Simulation summary

1. amorphous Ga-Zn oxide (Ga:Zn = 2:1), O atom (bonded to 2 Ga and 1 Zn; 3.85 Å from the defect) (the higher in shift of 2 such) at interstitial H (charge +1; as a hydroxyl; nearest metals Zn at 2.4 Å, Zn at 2.5 Å, Ga at 2.6 Å, Zn at 2.7 Å and Ga at 3.0 Å): r2SCAN meta-GGA (remark: not checked against measurements; a learned potential made the glass; includes a lasting rearrangement of the glass; without the cell's charged background, about 0.2 eV higher per unit of positive charge; with the core hole its sign may differ) initial-state O 1s core-level binding energy shift relative to the O average in the defect-free film -0.03 eV, initial-state O 1s core-level binding energy shift relative to the same atom in the defect-free structure 0.14 eV
2. amorphous phase of In-Ga-Zn-O with 1:4:1 cation stoichiometry, O atom (bonded to 3 Ga; 2.68 Å from the defect) (the higher in shift of 2 such) at an O vacancy holding one H (charge +1; as H on metal; the missing O was bonded to 1 In and 2 Ga; nearest metals Ga at 1.8 Å, Ga at 1.9 Å, In at 2.4 Å, Ga at 3.2 Å and Ga at 3.5 Å): r2SCAN meta-GGA (remark: not checked against measurements; a learned potential made the glass; without the cell's charged background, about 0.2 eV higher per unit of positive charge; with the core hole its sign may differ) initial-state O 1s core-level binding energy shift relative to the O average in the defect-free film 0.89 eV, initial-state O 1s core-level binding energy shift relative to the same atom in the defect-free structure 0.16 eV
3. gallium zinc oxide (amorphous, 1 Ga per 2 Zn), O atom (bonded to 1 Ga and 3 Zn; 2.55 Å from the defect) at an O vacancy (charge 0; the missing O was bonded to 1 Ga and 3 Zn; nearest metals Ga at 1.4 Å, Zn at 1.6 Å, Zn at 2.2 Å, Zn at 2.3 Å and Zn at 3.2 Å): r2SCAN meta-GGA (remark: not checked against measurements; a learned potential made the glass; with the core hole its sign may differ) initial-state O 1s core-level binding energy shift relative to the O average in the defect-free film 0.12 eV, initial-state O 1s core-level binding energy shift relative to the same atom in the defect-free structure 0.11 eV
4. amorphous phase of In-Ga-Zn-O with 3:2:1 cation stoichiometry, O atom (bonded to 3 In and 1 Zn; 2.29 Å from the defect) at interstitial H (charge +1; as a hydroxyl; nearest metals Zn at 2.3 Å, Ga at 2.4 Å, In at 2.6 Å, Ga at 3.0 Å and In at 3.0 Å): r2SCAN meta-GGA (remark: not checked against measurements; a learned potential made the glass; without the cell's charged background, about 0.2 eV higher per unit of positive charge; with the core hole its sign may differ) initial-state O 1s core-level binding energy shift relative to the O average in the defect-free film -0.17 eV, initial-state O 1s core-level binding energy shift relative to the same atom in the defect-free structure 0.01 eV
5. amorphous In-Ga-Zn oxide (In:Ga:Zn = 1:3:6), O atom (bonded to 2 Ga and 1 Zn; 2.73 Å from the defect) at interstitial H (charge -1; as H on metal; nearest metals Zn at 1.7 Å, Ga at 1.9 Å, Zn at 2.1 Å, Ga at 2.4 Å and Zn at 2.9 Å): r2SCAN meta-GGA (remark: not checked against measurements; a learned potential made the glass; usually not the lowest form at this charge; without the cell's charged background, about 0.2 eV higher per unit of positive charge; with the core hole its sign may differ) initial-state O 1s core-level binding energy shift relative to the O average in the defect-free film 0.01 eV, initial-state O 1s core-level binding energy shift relative to the same atom in the defect-free structure -0.13 eV
6. amorphous In-Ga oxide (In:Ga = 1:5), O atom (bonded to 1 In and 2 Ga; 3.29 Å from the defect) at an O vacancy holding one H (charge +1; as H on metal; the missing O was bonded to 1 In and 2 Ga; nearest metals Ga at 1.7 Å, Ga at 1.8 Å, In at 2.6 Å, Ga at 3.3 Å and In at 3.7 Å): r2SCAN meta-GGA (remark: not checked against measurements; a learned potential made the glass; without the cell's charged background, about 0.2 eV higher per unit of positive charge; with the core hole its sign may differ) initial-state O 1s core-level binding energy shift relative to the O average in the defect-free film 0.21 eV, initial-state O 1s core-level binding energy shift relative to the same atom in the defect-free structure -0.23 eV
7. gallium zinc oxide (amorphous, 1 Ga per 1 Zn), O atom (bonded to 1 Ga and 2 Zn; 3.13 Å from the defect) at interstitial H (charge -1; as H on metal; nearest metals Ga at 1.6 Å, Zn at 2.2 Å, Ga at 2.5 Å, Zn at 2.9 Å and Zn at 3.0 Å): r2SCAN meta-GGA (remark: not checked against measurements; a learned potential made the glass; usually not the lowest form at this charge; without the cell's charged background, about 0.2 eV higher per unit of positive charge; with the core hole its sign may differ) initial-state O 1s core-level binding energy shift relative to the O average in the defect-free film -0.52 eV, initial-state O 1s core-level binding energy shift relative to the same atom in the defect-free structure -0.06 eV
8. indium zinc oxide (amorphous, 1 In per 1 Zn), O atom (bonded to 1 In and 3 Zn; to 1 In and 2 Zn without the defect; 3.88 Å from the defect) at interstitial H (charge -1; as a hydroxyl; nearest metals Zn at 2.3 Å, In at 2.5 Å, Zn at 2.5 Å, Zn at 2.7 Å and In at 3.0 Å): r2SCAN meta-GGA (remark: not checked against measurements; a learned potential made the glass; it may ionize in a larger cell; metals trap two of the electrons, and in HSE06 such forms are almost never as stable as charge +1; includes a lasting rearrangement of the glass; without the cell's charged background, about 0.2 eV higher per unit of positive charge; with the core hole its sign may differ) initial-state O 1s core-level binding energy shift relative to the O average in the defect-free film -0.26 eV, initial-state O 1s core-level binding energy shift relative to the same atom in the defect-free structure 0.10 eV
9. gallium zinc oxide (amorphous, 5 Ga per 1 Zn), O atom (bonded to 3 Ga; 3.47 Å from the defect) at an O vacancy holding one H (charge +1; as H on metal; the missing O was bonded to 3 Ga; nearest metals Ga at 1.7 Å, Ga at 2.7 Å, Ga at 2.8 Å, Ga at 3.1 Å and Ga at 3.4 Å): r2SCAN meta-GGA (remark: not checked against measurements; a learned potential made the glass; without the cell's charged background, about 0.2 eV higher per unit of positive charge; with the core hole its sign may differ) initial-state O 1s core-level binding energy shift relative to the O average in the defect-free film 0.00 eV, initial-state O 1s core-level binding energy shift relative to the same atom in the defect-free structure -0.03 eV
10. indium gallium oxide (amorphous, 3 In per 1 Ga), O atom (bonded to 2 In and 1 Ga; 3.01 Å from the defect) at interstitial H (charge +1; as a hydroxyl; nearest metals Ga at 2.4 Å, In at 2.6 Å, In at 2.7 Å, In at 3.4 Å and In at 3.6 Å): r2SCAN meta-GGA (remark: not checked against measurements; a learned potential made the glass; without the cell's charged background, about 0.2 eV higher per unit of positive charge; with the core hole its sign may differ) initial-state O 1s core-level binding energy shift relative to the O average in the defect-free film 0.36 eV, initial-state O 1s core-level binding energy shift relative to the same atom in the defect-free structure 0.40 eV
11. gallium zinc oxide (amorphous, 1 Ga per 5 Zn), O atom (bonded to 4 Zn; 2.90 Å from the defect) at an O vacancy holding one H (charge +1; as H on metal; the missing O was bonded to 2 Ga and 1 Zn; nearest metals Ga at 1.7 Å, Zn at 2.0 Å, Ga at 2.9 Å, Zn at 3.1 Å and Ga at 3.4 Å): r2SCAN meta-GGA (remark: not checked against measurements; a learned potential made the glass; without the cell's charged background, about 0.2 eV higher per unit of positive charge; with the core hole its sign may differ) initial-state O 1s core-level binding energy shift relative to the O average in the defect-free film 0.23 eV, initial-state O 1s core-level binding energy shift relative to the same atom in the defect-free structure 0.08 eV
12. amorphous In-Zn oxide (In:Zn = 1:2), O atom (bonded to 4 Zn; to 3 Zn without the defect; 3.94 Å from the defect) at an O vacancy with one H 4.2 Å away (charge -1; as H on metal; the missing O was bonded to 2 In and 2 Zn; the metals nearest to the vacant site are In at 1.6 Å, Zn at 2.0 Å, Zn at 2.5 Å, In at 3.1 Å and Zn at 3.3 Å): r2SCAN meta-GGA (remark: not checked against measurements; a learned potential made the glass; it may ionize in a larger cell; metals trap two of the electrons, and in HSE06 such forms are almost never as stable as charge +1; without the cell's charged background, about 0.2 eV higher per unit of positive charge; with the core hole its sign may differ) initial-state O 1s core-level binding energy shift relative to the O average in the defect-free film -0.12 eV, initial-state O 1s core-level binding energy shift relative to the same atom in the defect-free structure 0.27 eV